reconstructed SrO-terminated tetragonal SrTiO3(001) after hydroxylation, with bridging OH on two Sr and lattice OH, in which 3.3 OH per nm² have been replaced by F, simulation cell with a 1.21 nm² cross-section parallel to the surface | r2SCAN+rVV10 | number of broken back bonds per cell: 0
β-Si3N4(10-10) with 4.5 NH2 and 4.5 NH per nm², after F-for-NH2 exchange at 4.5 per nm², simulation cell with a 1.32 nm² cross-section parallel to the surface | r2SCAN+rVV10 | number of broken back bonds per cell: 0
Ge(110), with one H on each top Ge atom, after adsorbing 4.4 HCl per nm², 1.36 nm² cell | r2SCAN+rVV10 (remark: a rebuilt layer, which a real surface needn't reach) | number of broken back bonds per cell: 6